First-principles data

compound	case	functional	remark	computed majority-channel Sb p gap-level centroid, E − E_VBM [eV]	computed E − EV at the bottom of the majority-spin Sb p gap level [eV]	computed upper edge of the majority-spin Sb p in-gap level relative to the VBM [eV]	occupancy of the majority-spin Sb p level in the band gap [%]	Sb projection of the majority-spin Sb p-like in-gap band [%]
Sb-substituted ZnSe (F-43m, 3.12% Sb occupancy on the Se site, 6.9×10²⁰ cm⁻³)	periodic array of neutral dopants, at the undoped r2SCAN lattice, site symmetry -43m, no spin-orbit coupling	LAK on r2SCAN geometries	not checked against measurements; another form is close in energy, and other methods may prefer it; its carriers are neither clearly free nor bound; the valence band edge is ill-defined	0.15	-0.05	0.31	100	35